Calculated properties

formula, space group, system, functional, remark, result
wurtzite GaN, P63mc, "Fe on Ga's site next to P on N's site, charge +1, spin 2, about C3v symmetry, nucleus: P with 1 Fe at 2.22 Å and 3 Ga at 2.26 Å, part of the defect, 2.22 Å from the atom with the most spin", PBEsol on HSE06 geometries, may be spin-contaminated; the isotropic part lacks core polarization; in a test radical the isotropic part was over 25% off the all-electron value, "³¹P isotropic hyperfine interaction a_iso -7.46 MHz; anisotropic part of the ³¹P hyperfine tensor, (A∥ − a_iso)/2 -15.7 MHz"
the reaction Si3H8* + Br* → SiH3SiH2SiH2* + HBr* on Mo/Si-terminated tetragonal MoSi2(110), -, -, harmonic transition-state theory on RPBE//rev-vdW-DF2, a bond is so stretched that an adsorbate may be little more than its pieces, "common logarithm of the rate constant of the back reaction in s⁻¹ per site, at 300 °C and unit coverages 11.8"
"SiO₂(101) (α-cristobalite, 4.9 single silanols/nm²)", -, "band of the scissor of NH2 bonded to N (one mode per cell) at the reacting site after the step O-MoCl4* + N2H4 → O-MoCl3(NHNH2)* + HCl (earlier: MoCl5 binds at O-H and loses Cl as HCl), supercell cross-section 1.6 nm²", r2SCAN+rVV10, such values missed their lab check in r2SCAN+rVV10; the product may have lower forms, harmonic vibrational wavenumber ν̃ 1649 cm⁻¹
uncovered (111) face of copper, -, "N atom (bonded to 2 C and Sb) of intact adsorbed Sb(NMe2)3, surface concentration Γ = 1.14 nm⁻²", r2SCAN ΔSCF on r2SCAN+rVV10 geometries, not checked against measurements, "core-level N 1s binding-energy shift (relative to N bonded to 2 C and Sb in gaseous Sb(NMe2)3, after adding the adsorbate-free surface's work function) -0.94 eV; initial-state part of the N 1s shift (relative to N bonded to 2 C and Sb in gaseous Sb(NMe2)3, after adding the adsorbate-free surface's work function) 0.94 eV; final-state (screening) part of the N 1s shift (relative to N bonded to 2 C and Sb in gaseous Sb(NMe2)3, after adding the adsorbate-free surface's work function) -1.88 eV"
bare AlN(10-10), -, "surface Al atom (bonded to 3 N, and to O of the adsorbate; level with the adsorbate-free surface's top heavy atom) beside intact adsorbed N2O, coverage 1.08 per nm²", r2SCAN ΔSCF on r2SCAN+rVV10 geometries, "its lab check passed, but had no case like this; its calibration, in a metal, may not carry over", BE(Al 2p3/2) relative to E_vac of the surface prior to adsorption (single-line experimental calibration) 78.25 eV
N dangling bond (backed by two Si) near the interface of Si3N4 on GaN(1-100), -, "1.5 Å into the amorphous Si3N4 from interface 1, Fermi level at the VBM of GaN, against H2 molecules", r2SCAN meta-GGA, one site in one model; not checked against measurements, "formation energy in charge state +1, referenced to the H-passivated site 0.91 eV; formation energy in charge state 0, referenced to the H-passivated site 1.80 eV; formation energy in charge state -1, referenced to the H-passivated site 3.69 eV"
amorphous ZnSnO3, -, "reaction Zn-O + H2O → Zn-OH + H-O of one molecule with one Zn-O bond, at one 2 Å bond picked for a low transition state, with the attacked Zn bonded to 4 O, and the leaving O to 2 Zn and 1 Sn at angles of 97° and 125° to the bond", transition-state theory on r2SCAN+rVV10, not checked against measurements; a learned potential made the glass; other bonds change too; the search is unsure in glasses with a metal; includes a lasting rearrangement of the glass; no tunnelling or back reaction, "log₁₀ of the pseudo-first-order rate constant per bond in s⁻¹, in equilibrium with gas at 1 bar and 400 °C 2.9; log₁₀ of the pseudo-first-order rate constant per bond in s⁻¹, in equilibrium with gas at 1 bar and 900 °C 3.3"
amorphous In-Ga oxide (In:Ga = 1:1), -, "Ga atom (bonded to 4 O; 3.31 Å from the defect) at an O vacancy holding two H (charge 0; as two H on metals; the missing O was bonded to 2 In and 2 Ga; nearest metals Ga at 2.2 Å, Ga at 2.2 Å, In at 2.3 Å, In at 2.8 Å and In at 3.4 Å)", HSE06 on r2SCAN geometries, such values missed their lab check; a learned potential made the glass, C_Q (e²qQ/h) of ⁷¹Ga -19.8 MHz
Ta at the Σ9 (221)[1-10] symmetric tilt grain boundary in fcc Ir, -, "substituting for Ir, 1.13 solute atoms per nm²", r2SCAN meta-GGA, -, smallest distance between an tantalum atom and any iridium atom 2.66 Å; Bader charge on the tantalum solute 1.79 e; solute-induced expansion normal to the boundary (relative to the clean boundary) 0.01 Å
model 2 of the a-HfO₂/a-SiO₂ interface with a nearby oxygen vacancy, -, "5.3 Å into the amorphous SiO2 from interface 1, total charge 0, reaction: Si-Si + H2O → Si-OH + H-Si", HSE06 hybrid DFT, one path at one site in one model; not checked against measurements, "forward activation energy 1.00 eV; activation energy for the reverse reaction, E_a,r 2.70 eV; energy change of the reaction (products minus reactants) -1.70 eV"
BN, F-43m, "C on B's site, net spin 0 μB at charge +1 and 1 μB at charge 0", DD-r2SCAN, one charge is never the lowest (negative U); from an extrapolated curve; such values missed their lab check, "relaxation energy in charge state 0, from the equilibrium geometry of charge state +1 2.37 eV; dimensionless Huang–Rhys coupling constant S for the defect relaxing in charge state 0 from its charge +1 geometry 28"
neutral aqueous hydrolysis of MoO₂(OH)–OMoO₂OH (a cluster mimicking MoO₃) at the Mo–O bond, -, "hydrolysis in pure water, 3 additional explicit water molecules", LC-ωPBE-D3(BJ)/SMD//B3LYP-D4, "this method missed its lab check; includes the metal's uptake of water; the metal may hold too few waters; forms with a further bridge, which can be much lower, were left out", "free energy of the pre-reaction complex with respect to the isolated reactants at 25 °C -9.5 kJ/mol; relative Gibbs energy of the post-reaction complex (25 °C, separated reactants as zero) 17.3 kJ/mol"
gaseous NFCl, -, name: chlorofluoronitrogen, G0W0@ωB97X-D3(BJ)//ωB97X-D3(BJ), not checked against measurements, "binding energy of occupied level 1 counted down from the HOMO, degenerate levels counted once 11.2 eV; binding energy of occupied level 2 counted down from the HOMO, degenerate levels counted once 12.6 eV; binding energy of occupied level 3 counted down from the HOMO, degenerate levels counted once 12.9 eV; binding energy of occupied level 4 counted down from the HOMO, degenerate levels counted once 13.4 eV; binding energy of occupied level 5 counted down from the HOMO, degenerate levels counted once 13.6 eV; binding energy of occupied level 6 counted down from the HOMO, degenerate levels counted once 13.9 eV"
reaction Al(C2H5)(Cp)* → Al(Cp)* + C2H5* on Al-terminated D023-ZrAl3(110), -, -, harmonic transition-state theory on r2SCAN+rVV10//rev-vdW-DF2, "the same calculation in rev-vdW-DF2 missed its lab check on barriers; no saddle, as the path falls straight to the products", "log10 of the forward rate constant in s⁻¹ at 200 °C 12.6; log10 of the forward rate constant in s⁻¹ at 300 °C 12.6; log10 of the forward rate constant in s⁻¹ at 400 °C 12.6; common logarithm of the rate constant of the back reaction in s⁻¹ per site, at 300 °C and unit coverages 10.6"
normal Ge-Si bond in the near-interface region of the SiO₂/Ge(001) stack, -, "0.2 Å into the amorphous SiO2 from interface 2, at a site bonded to 2 Ge + 1 O + 1 Si, Fermi level at the VBM of Ge", HSE06 hybrid DFT, one site in one model; includes a wider rearrangement of the stack; the defect moves or rebonds away from this site; not converged with the cell's size; not checked against measurements, formation energy of the +2 charge state from the as-built neutral site 0.33 eV
amorphous gallium zinc oxide with an atomic Ga:Zn ratio of 1:1, -, "O atom (bonded to 1 Ga and 2 Zn; 3.68 Å from the defect) at an O vacancy (charge 0; the missing O was bonded to 3 Ga; nearest metals Ga at 1.6 Å, Ga at 1.7 Å, Ga at 2.4 Å, Zn at 3.0 Å and Zn at 3.4 Å)", r2SCAN meta-GGA, not checked against measurements; a learned potential made the glass; with the core hole its sign may differ, initial-state ΔBE(O 1s) vs. the O mean in the defect-free film 0.03 eV; defect-induced initial-state shift in the O 1s binding energy of the same atom 0.09 eV
Ti, P6₃/mmc, Rh interstitial (Rhᵢ), RPBE on r2SCAN geometries, not checked against measurements, solution energy of Rh relative to bulk Rh 0.66 eV
reaction CH₃CH(CH₃)OH* → CH₃CH(CH₃)O* + H* on Ru(0001) precovered with 1.3 DMPD per nm², -, "1.59 nm² cell, dmpd: 2,4-dimethylpentadienyl", rev-vdW-DF2, this method missed its lab check on clean surfaces' barriers, transition-state energy relative to the adsorbed reactant 0.57 eV
the reaction [CH3][N]1[Si]2[N]([CH3])[C]12[CH3]* → cyclo[C(CH3)N(CH3)SiN(CH3)]* on Ni(111), -, -, optB88-vdW//rev-vdW-DF2, not checked against measurements, ΔE_r (each adsorbed species calculated separately) 0.45 eV
OH-terminated Si(111) (one OH per top-layer Si), -, "etch step (*Si)3Si(OH) + HCl(g) → (*Si)3SiCl + H2O(g) (HCl replacing OH), supercell cross-section 1.15 nm²", r2SCAN+rVV10, this method missed its lab check on barriers; a higher saddle may lie on the way; the saddle covers only a later part of the step, activation energy from the adsorbed state 0.61 eV
2H-MoTe₂, P6₃/mmc, Mn interstitial (Mnᵢ), r2SCAN+rVV10 with HSE06 band edges, a lower state may be missing; less sure for a partly filled d or f shell; a charge may not be stable, ε(0/1+) − E_v 0.11 eV; donor ionization energy (0/1+) 1.08 eV
"•N≡Ga2Al dangling bond with an added H, near the interface of Si₃N₄ on polar-face Al₀.₂₅Ga₀.₇₅N", -, "depth 1.1 Å in the Al₀.₂₅Ga₀.₇₅N, N-polar (0001̄) face against Si₃N₄, interface 2", HSE06 hybrid DFT, one site in one model, total spin magnetic moment (q = 0) 0.00 μB
CoCp2 adsorbed on bare monoclinic HfO2(001), -, "undissociated, 0.95 molecules/nm²", r2SCAN+rVV10, "partly dissociated, with a bond stretched by over 18%; the surface is metastable, as it has a lower form; a bond of the surface opens", minimum C-Hf distance between adsorbate C and surface Hf 2.51 Å; minimum H-Hf distance between adsorbate H and surface Hf 2.26 Å; minimum Co-O distance between adsorbate Co and surface O 1.90 Å; largest change in Co–C bond distance upon adsorption 1.439 Å; maximum change in C–C bond length upon adsorption -0.057 Å; largest change in C–H bond distance upon adsorption 0.023 Å
interstitial O near the orthorhombic Hf₀.₅Zr₀.₅O₂(100)/amorphous Al₂O₃ interface, -, "site in a-Al₂O₃ at 4.4 Å from interface no. 1, coordinated by 3 Al in the 0 state and by 3 Al in the -2 state", HSE06 hybrid DFT, one site in one model; the defect moves or rebonds away from this site; not converged with the cell's size; its depth differs with its charge; this method missed its lab check, "ε(0/-2) − E_VBM (orthorhombic Hf₀.₅Zr₀.₅O₂) 2.58 eV; adiabatic (0/-2) trap level below the orthorhombic Hf₀.₅Zr₀.₅O₂ conduction band 2.99 eV; thermodynamic transition level ε(0/-2) relative to the valence band maximum of amorphous Al₂O₃ 2.15 eV; E_c − E(0/-2), amorphous Al₂O₃ 3.29 eV"